- Ga3Al2Sb5 [C2]: PBE hole effective mass (harmonic mean over directions) 0.057 m_0